Calculated properties

| crystal | symmetry | theory | remark | energy of mixing from Al7P4Sb3 and Al7P4As3 in the R3 structure [meV/atom] |
|---|---|---|---|---|
| Al7P4Sb2As | P1 | HSE06 | doubtful: it includes the strain energy of another functional's geometry | 5.467 |